Simulation summary

GFN1-xTB (tight binding) predicts that B2NP [P3m1, No. 156] (+0.5% [1-100] uniaxial strain) (remark: without LO-TO splitting) has a top zone-centre optical mode of 935 cm-1.